## wurtzite-structure GaN, (0001) film at -3% biaxial strain
r2SCAN+rVV10 results
mass density: 6.440 g/cm³
effective frequency of polar phonons polarized perpendicular to c: 598 cm^-1
effective polar phonon frequency along c: 570 cm^-1

## wurtzite AlN with Be on 25% of the cation sites and Hf on 25% of the cation sites, stress-free, one quasi-random Al24Be12Hf12N48 cell
r2SCAN+rVV10 results
mass density: 5.726 g/cm³
effective frequency of polar phonons polarized perpendicular to c: 552 cm^-1
effective polar phonon frequency along c: 402 cm^-1

## TaN in Fm-3m, random distribution of tantalum vacancies, 12.0 per 100 lattice sites, or 24% of the Ta sites
PBEsol results
remark: the perfect host distorts too
ρ: 12.5 g/cm³
volume change relative to the perfect crystal with the same number of lattice sites (uncertainty at least 0.5 percentage points): -4.1 %

## wurtzite AlN with Ca on 16.7% of the cation sites and Hf on 16.7% of the cation sites, (0001) film at -2% biaxial strain, one quasi-random Al32Ca8Hf8N48 cell
r2SCAN+rVV10 results
mass density: 4.790 g/cm³
effective frequency of polar phonons polarized perpendicular to c: 577 cm^-1
effective polar phonon frequency along c: 503 cm^-1

## polar orthorhombic (Pca21) HfO2 with La on 6.25% of the cation sites, Gd on 6.25% of the cation sites and compensating vacancies on 3.12% of the O sites, stress-free, one quasi-random Hf28La2Gd2O62 cell
r2SCAN+rVV10 results
mass density: 9.965 g/cm³
effective polar vibrational mode frequency: 280 cm^-1

## amorphous Ti42Si8N50
r²SCAN results
remark: not checked against measurements; a learned potential made the glass
density: 4.37 g/cm³
rough bulk modulus: 180 GPa

## CoSi₂ in Fm-3m, randomly distributed O interstitials, 5.8 per 100 lattice sites
PBEsol results
remark: not fully relaxed
ρ: 4.99 g/cm³
volume change relative to the perfect crystal with the same number of lattice sites (uncertainty at least 0.5 percentage points): 4.6 %

## Sn-doped polar orthorhombic HfO₂ (Pca2₁) with Sn on 12.5% of cation sites, stress-free, one quasi-random Hf28Sn4O64 cell
r2SCAN+rVV10 results
mass density: 10.166 g/cm³
effective polar vibrational mode frequency: 306 cm^-1

## polar orthorhombic ZrO₂ (space group 29) with cation-site Ga at 6.25% and compensating O vacancies on 1.56% of the O sublattice, (001) film at -3% biaxial strain, one quasi-random Zr30Ga2O63 cell
r2SCAN+rVV10 results
mass density: 6.228 g/cm³
effective polar vibrational mode frequency: 302 cm^-1

## amorphous ZrSiO4, over 5 cells of 108 atoms
r2SCAN+rVV10 results
remark: a learned potential made the glass
density: 3.84 g/cm³

## cation-deficient wurtzite Al₀.₆₇Sc₀.₃₃N with 4.17% of cation sites vacant to compensate O on 12.5% of anion sites, stress-free, one quasi-random Al30Sc16N42O6 cell
r2SCAN+rVV10 results
mass density: 3.333 g/cm³
effective frequency of polar phonons polarized perpendicular to c: 608 cm^-1
effective polar phonon frequency along c: 465 cm^-1

## TaC in Fm-3m, random distribution of O on the C sublattice, 2.9 per 100 lattice sites, or 6% of the C sites
PBEsol results
ρ: 14.6 g/cm³
volume change relative to the perfect crystal with the same number of lattice sites (uncertainty at least 0.5 percentage points): 0.3 %

## polar orthorhombic Hf₀.₅Zr₀.₅O₂ (space group 29) with cation-site Al at 6.25% and compensating O vacancies on 1.56% of the O sublattice, (111) film at -1% biaxial strain, one quasi-random Hf15Zr15Al2O63 cell
r2SCAN+rVV10 results
mass density: 8.059 g/cm³
effective polar vibrational mode frequency: 284 cm^-1

## tetragonal (P42/nmc) Hf₀.₅Zr₀.₅O₂ co-doped with Gd on 12.5% and Ti on 6.25% of the cation sites, with compensating vacancies on 3.12% of the O sites, stress-free, one quasi-random Hf13Zr13Gd4Ti2O62 cell
r2SCAN+rVV10 results
remark: the tetragonal cell is distorted, and is tetragonal only on average
mass density: 7.994 g/cm³
effective polar vibrational mode frequency: 241 cm^-1

## tetragonal (P42/nmc) ZrO2 with Ba on 6.25% of the cation sites and W on 6.25% of the cation sites, stress-free, one quasi-random Zr28Ba2W2O64 cell
r2SCAN+rVV10 results
remark: the tetragonal cell is distorted, and is tetragonal only on average
mass density: 6.288 g/cm³
effective polar vibrational mode frequency: 225 cm^-1

## polar orthorhombic (Pca21) ZrO2 with Ba on 3.12% of the cation sites and Ta on 6.25% of the cation sites, stress-free, one quasi-random Zr29Ta2BaO64 cell
r2SCAN+rVV10 results
mass density: 6.322 g/cm³
effective polar vibrational mode frequency: 294 cm^-1